DFT results

Task: estimate the DFT (PBEsol) result for Fe at the Mo position (Fe_{Mo}) in alpha-MoSi₂ [No. 139] (remark: not checked against measurements).
Answer: lowest principal value of the elastic dipole (positive if it expands the crystal) -7.5 eV, middle principal value of the elastic dipole (positive if it expands the crystal) -4.8 eV and highest principal value of the elastic dipole (positive if it expands the crystal) -4.8 eV

Task: estimate the DFT (PBEsol) result for the band of the antisymmetric Al-N stretch of N bonded to two Al and Mo (mixed with the skeletal bend at Mo bonded to Cl, N and two O; one mode per cell) at the reacting site after the step MoO2Cl2 → MoO2Cl* + Cl* on bare AlN(10-10) (0.9 nm² per periodic cell) (remark: the product may have lower forms).
Answer: harmonic wavenumber 696 cm-1

Q: What does r2SCAN + a Boltzmann size-effect model give for ZrAu3 [Pmmn] ((110) top surface, current along [001], single crystal with fully diffuse surfaces, with the a axis shorter than b) (remark: not checked against measurements; its bulk resistivity comes from a calculation that missed its lab check)?
A: The square-wire resistivity at 295 K (5 nm wide) is 78.2 μΩ cm, the square-wire resistivity at 295 K (10 nm wide) is 59.9 μΩ cm and the square-wire resistivity at 295 K (20 nm wide) is 50.8 μΩ cm.

Q: What does transition-state theory on ωB97M-V//r2SCAN+rVV10 with a CCSD(T) cluster correction give for the reaction Si-H* + AlCl3 → Si-AlCl2* + HCl (ligand exchange on a hydrogen-ended surface) on Si(100) (2×1) surface with two H per dimer, one on each dimer atom (in-plane supercell area 1.18 nm²) (remark: not checked against measurements; the products lie above the transition state)?
A: The log10 of the rate of crossing the barrier in s⁻¹ (from the gas at 1 Torr, per free site, 100 °C) is -11.4, the log10 of the rate of crossing the barrier in s⁻¹ (from the gas at 1 Torr, per free site, 200 °C) is -8.6, the log10 of the rate of crossing the barrier in s⁻¹ (from the gas at 1 Torr, per free site, 300 °C) is -6.7, the log10 of the rate of crossing the barrier in s⁻¹ (from the gas at 1 Torr, per free site, 400 °C) is -5.3, the log10 of the rate constant of crossing the barrier in s⁻¹ (from the adsorbed state, 100 °C) is -9.4 and the log10 of the rate constant of crossing the barrier in s⁻¹ (from the adsorbed state, 200 °C) is -4.6.

Q: What does DFT (r2SCAN) give for the asymmetric 42° grain boundary (1 0 0)/(3 2 0) in δ-Ni2Si (remark: may depend on the cell's size)?
A: The excess volume per area is 0.32 Å, the shortest Si-Si distance is 2.59 Å, the shortest Si-Ni distance is 2.12 Å and the shortest Ni-Ni distance is 2.37 Å.

Q: What does HSE06 on r2SCAN+rVV10 geometries give for layered hexagonal (held flat) AlN with Sc on 25% of the cation sites (clamped to the wurtzite phase's (0001) plane at -1% biaxial strain, one quasi-random Al36Sc12N48 cell) (remark: not checked against measurements)?
A: The highest filled level relative to the wurtzite film's (aligned at the anions) is 1.64 eV and the lowest empty level relative to the wurtzite film's (aligned at the anions) is -0.54 eV.

Q: What does rev-vdW-DF2 give for SiF₂ on clean NiSi(010) (Pnma setting, b the shortest axis) (adsorbed without dissociation, 0.89/nm²) (remark: not checked against measurements; the thin slab distorts; the surface is metastable, as it has a lower form; at best metastable, as a reacted form is lower in r2SCAN+rVV10)?
A: The adsorption energy (negative if bound) is -2.21 eV.

Q: What does ωB97X-D3(BJ) give for the pre-reaction complex of the gas-phase insertion SiH₂I₂ + SiH₂ → SiH₃SiHI₂ (spin singlet)?
A: The entropy at 298 K and 1 bar relative to the separated reactants is -142.1 J/(mol K), the I-Si distance (additional bond between the two reactants) is 2.71 Å, the I-Si Mayer bond order (additional bond between the two reactants) is 0.59 and the total Hirshfeld charge on the first reactant's atoms is 0.17 e.

Task: estimate the one-shot HSE06 on r2SCAN+rVV10 orbitals and geometries result for a slab model of the monoclinic HfO₂ (1̄01) surface (P21/c, free-standing, 8 cation layers) (bare surfaces) (remark: not checked against measurements; the k-mesh can miss a band edge).
Answer: ionisation energy (mean of both faces) 7.64 eV, electron affinity (mean of both faces) 1.91 eV and calculated band gap (counting any surface states) 5.73 eV

Task: estimate the TASK result for an O vacancy near the interface between monoclinic HfO₂(001) and amorphous SiO₂, HfO₂ on top (interface 1, 2.5 Å deep in monoclinic HfO₂, 4 bonds to Hf) (remark: one site in one model; shallow levels aren't counted).
Answer: stable charge with the Fermi level at the VBM of monoclinic HfO2 2 e and stable charge with the Fermi level at the CBM of monoclinic HfO2 -2 e

Task: estimate the optB86b-vdW result for a 5-layer stack of MoS2 in AbA BcB CaC BcB CaC stacking (registry given bottom first, anions in caps) (remark: not checked against measurements).
Answer: valence band maximum relative to the vacuum above -5.529 eV and conduction band minimum relative to the vacuum above -4.557 eV

Task: estimate the DFT (r2SCAN) result for a-InGaZnO_x (In:Ga:Zn = 2:2:1) (remark: a learned potential made the glass).
Answer: mean In-O bond length 2.181 Å, mean Ga-O bond length 1.888 Å, mean Zn-O bond length 2.015 Å, mean coordination number of In 5.48, mean coordination number of Ga 4.32 and mean coordination number of Zn 4.25

Q: What does HSE06 ΔSCF on r2SCAN+rVV10 geometries give for a Zn atom (in C2H5Zn; bonded to C, and to 3 N and Si of the surface) of reacted ZnEt2 (split into C2H5Zn (on N and Si) and C2H5 (on Si)) on beta-Si₃N₄ (0001) (clean surface) (at a coverage of 0.67/nm²) (remark: not checked against measurements; the surface is metastable, as it has a lower form; other products may be lower; less sure, as electrons probably drifted into a level that the hole pulls down)?
A: The core-level Zn 2p3/2 binding-energy shift (relative to Zn bonded to 2 C in gaseous ZnEt2) is 0.29 eV.

Q: What does DFT (r2SCAN) give for an O atom (bonded to 1 In and 3 Ga; 2.30 Å from the defect) at an O vacancy holding one H (charge -1; as H on metal; the missing O was bonded to 2 Ga and 1 Zn; nearest metals Ga at 1.9 Å, Zn at 2.1 Å, Ga at 2.7 Å, Ga at 3.1 Å and Zn at 3.4 Å) in InGaZnO₄ with an amorphous structure (remark: such values missed their lab check; a learned potential made the glass; it may ionize in a larger cell; metals trap two of the electrons, and in HSE06 such forms are almost never as stable as charge +1)?
A: The quadrupole coupling C_Q of ¹⁷O is -2.61 MHz and the field-gradient asymmetry η is 0.44.

Q: What does optB88-vdW//rev-vdW-DF2 give for CHC(C)C* dissociation into CCC* and CH* on Ru(101̄5) (remark: not checked against measurements)?
A: The reaction energy (each species adsorbed separately) is -0.82 eV.

Task: estimate the r2SCAN+rVV10 result for Si:HfO₂ in the antipolar Pbca phase, 6.25 cation% Si (epitaxially strained to the (111) plane of the polar phase at -2% biaxial strain, in its own lowest-energy orientation, single Hf₃₀Si₂O₆₄ SQS).
Answer: effective coordination number of Si 5.1, mean bond length of Si 1.799 Å, effective coordination number of Hf 6.7, mean bond length of Hf 2.119 Å, effective coordination number of O 3.2 and mean bond length of O 2.081 Å

Task: estimate the RPBE on r2SCAN geometries result for the intrinsic stacking fault on (111) in a random fcc Au0.5Pd0.5 alloy (without segregation) (remark: the same calculation in r2SCAN missed its lab check).
Answer: fault energy 89.3 mJ/m²

Q: What does rev-vdW-DF2 give for Ru(cyclo[C(CHCH3)CHCHCHCH]) adsorbed on Al-terminated RuAl(100)?
A: The net Bader charge on the adsorbate is -2.40 e, the work function change on adsorption (one adsorbate per 1.07 nm²) is 0.34 eV and the highest harmonic wavenumber of the adsorbate is 3156 cm-1.

Q: What does LAK + Boltzmann transport with a constant mean free path give for orthorhombic Pd₂As (palladium arsenide) [No. 36] (r2SCAN cell and atomic positions, with b > c > a) (remark: the same calculation in r2SCAN missed its lab check)?
A: The apparent carrier density from the size of the mean Hall coefficient at 295 K is 3.07 ×10²² cm⁻³ and the Hall mobility at 295 K per nm of mean free path is 0.808 cm²/(V s).

Q: What does PW6B95-D3(BJ)//ωB97X-D3(BJ) give for the pre-reaction complex for the gas-phase abstraction reaction Zn(C₂H₅)₂ + Cl → Zn(C₂H₄)(C₂H₅) + HCl (spin-1/2 state) (remark: not checked against measurements)?
A: The enthalpy at 298 K relative to the separated reactants is -213.0 kJ/mol.

Task: estimate the unimolecular rate theory on r2SCAN-D4//PBE0-D3(BJ) result for gaseous SiCl3OH (N₂ bath gas at 100 Pa, reactant at 10 Pa) (remark: the same calculation in ωB97M-V missed its lab check on main-group rates).
Answer: log10 of the total one-step unimolecular decomposition rate in s⁻¹ (100 °C) -22.3, log10 of the total one-step unimolecular decomposition rate in s⁻¹ (200 °C) -14.2, log10 of the total one-step unimolecular decomposition rate in s⁻¹ (300 °C) -9.3, log10 of the total one-step unimolecular decomposition rate in s⁻¹ (400 °C) -6.0 and temperature at which the total one-step unimolecular decomposition rate reaches 0.01 s⁻¹ 585 °C

Q: What does r2SCAN+rVV10//rev-vdW-DF2 give for the N₂ adsorbate on the Al/Ni-terminated NiAl(110) facet (remark: the same calculation in rev-vdW-DF2 missed its lab check)?
A: The adsorption energy (negative if bound) is -0.24 eV and the formation energy (against NH3(g) and H2(g)) is 1.74 eV.

Task: estimate the hybrid DFT (HSE06) result for Ga at the Bi position (Ga_{Bi}) in Aurivillius-phase Ta₂Bi₂SrO₉ [No. 36] (chemical potentials referenced to the elemental phases) (remark: a lower state may be missing; not checked against measurements).
Answer: formation energy with Fermi level at valence band top (charge -2) 6.58 eV

Q: What does RPBE//rev-vdW-DF2 give for the reaction Rh(acac)3* + O* → Rh(CH3C(O)CHC(CH2)O)(acac)2* + OH* on Rh(111) (acac: acetylacetonate) (remark: this method puts whole depositions too far uphill)?
A: The reaction energy (each species adsorbed separately) is 0.53 eV.

Task: estimate the DFT (r2SCAN) result for Cl on O's site next to N on O's site in monoclinic ZrO2 [P21/c] (charge 0, on the O site with 3 Zr at 2.05 to 2.16 Å and the O site with 4 Zr at 2.15 to 2.27 Å, atom: Zr with 5 O at 2.05 to 2.21 Å, 1 N at 2.12 Å and 1 Cl at 2.44 Å, 2.1 Å from the defect).
Answer: Bader charge of Zr (ground state) 2.54 e and change in the Bader charge of Zr (from the perfect crystal) -0.12 e

Q: What does hybrid DFT (HSE06) give for the F dopant at the O site of amorphous In-Ga-O with cation ratio In:Ga = 3:1 (Fermi level at the conduction band edge, reference states ½F₂ and ½O₂, oxygen site with original nearest neighbors Ga (1.97 Å) and In (2.12, 2.19, 2.32 Å)) (remark: a learned potential made the glass; not checked against measurements; one site in one model)?
A: The formation energy (charge +1) is -1.60 eV and the formation energy (charge -1) is 0.82 eV.

Q: What does CCSD(T)//ωB97X-D3(BJ) give for the gas-phase dissociative ionization e⁻ + Sn(O)Me2 → SnMe2 + O⁺ + 2 e⁻ (remark: not checked against measurements)?
A: The thermochemical threshold energy at 0 K is 17.22 eV.

Q: What does DFT (PBEsol) give for perovskite SrTiO₃ with 2 Sc substituting for Ti and 1 O vacancy per 8 formula units (zero-stress geometry in P1, lowest-energy atomic arrangement found, axes chosen so that apc ≤ bpc ≤ cpc) (remark: not checked against measurements; omits the quantum motion that keeps real SrTiO3 non-polar; includes local shifts around the defects)?
A: The mean polar displacement of Ti along a is 0.057 Å, the mean polar displacement of Ti along b is 0.038 Å and the mean polar displacement of Ti along c is 0.032 Å.

Task: estimate the rev-vdW-DF2 result for Sb on In's site in free-standing monolayer InSe (remark: its spin or shape changed in this method; a lower bound, as the guest's own compounds aren't counted; not checked against measurements).
Answer: formation energy when neutral (In-rich, with Sb from solid Sb) 1.73 eV and formation energy when neutral (Se-rich, with Sb from solid Sb) 0.85 eV

Q: What does binary-encounter-Bethe (BEB) theory on Hartree-Fock orbitals with an ωB97M-V threshold give for gaseous AlCl3(NMe3) (name: trichloro(trimethylamine)aluminium) (remark: not checked against measurements)?
A: The total electron-impact ionization cross section at 100 eV is 20.6 Å², the total electron-impact ionization cross section at 200 eV is 16.1 Å², the total electron-impact ionization cross section at 500 eV is 9.36 Å² and the total electron-impact ionization cross section at 1000 eV is 5.64 Å².

Q: What does optB88-vdW//rev-vdW-DF2 give for BC adsorption on Si-terminated MnP-type RhSi(011), axes ordered b < a < c (remark: the same calculation in rev-vdW-DF2 missed its lab check)?
A: The formation energy (against BH3(g), CH4(g) and H2(g)) is 1.99 eV.

Q: What does RPBE on rescaled rev-vdW-DF2 geometries give for a single Ga-for-Sc substitution 2.6 Å under the mixed Al–Sc termination of Al₃Sc(111) (remark: the same calculation in rev-vdW-DF2 missed its lab check on pure metals)?
A: The substitution energy (Ga taken from gaseous GaH3 minus 3/2 H2, Sc returned to solid Sc) is 0.93 eV and the segregation energy (from the like site 4.9 Å deep, negative if this site is favored) is -0.48 eV.